Calculated properties

We ran r2SCAN+rVV10 on a CaS(100) (Fm-3m)/GaAs(100) (F-43m) junction and found that its work of separation is 0.772 J/m², its shortest distance across is 2.51 Å and its interface dipole is -1.38 eV.
We ran r2SCAN+rVV10 on a C(0001) (P63/mmc)/GeO2(100) (P42/mnm) junction and found that its shortest distance across is 3.17 Å and its interface dipole is -1.51 eV.
When Pnma MoO3(100) on R3m BaTiO3(11-20) is calculated with r2SCAN+rVV10 with HSE06 band edges, the valence offset (film less substrate) is -2.17 eV and the conduction offset (film less substrate) is -2.63 eV.
We ran r2SCAN+rVV10 on Im-3m Mo(100) on Cmcm BaZnOS(010) (remark: this method failed a lab check: work of separation) and found that its work of separation is 1.52 J/m².
We ran r2SCAN+rVV10 on a Sr(0001) (P63/mmc)/CaZn2As2(0001) (P-3m1) junction, coincidence cell 3 and found that its shortest distance across is 3.11 Å and its interface dipole is -1.11 eV.
We ran r2SCAN+rVV10 on C2/m Nb2Se(100) on Pnma LaInO3(001), fit 2 and found that its shortest distance across is 1.97 Å and its interface dipole is 0.815 eV.
We ran r2SCAN+rVV10 with HSE06 band edges on a Bi4O7(010) (P-1)/NaHoS2(0001) (R-3m) stack (remark: 4f levels left out) and found that its valence offset (film less substrate) is 0.0130 eV and its conduction offset (film less substrate) is -1.01 eV.
We ran DFT-r2SCAN on the Mg impurity in Cu at T = 550 K and found that its free energy of segregation to grain boundaries is -0.465 eV, its segregation energy at the deepest site is -0.618 eV and its volume added per dissolved atom is 5.38 Å³.